{"compound": "cubic AlN", "space_group": "F-43m", "system": "(110) slab, 9.3 Å thick", "method": "DFT-PBE", "remark": "doubtful: it includes the strain energy of another functional's geometry", "E_surf [J m⁻²]": 2.3}
{"compound": "TaB", "space_group": "Fm-3m", "system": "(110) surface, 11.4 Å film", "method": "PET-OMAD-S (machine-learned potential)", "E_surf [J m⁻²]": 4.1}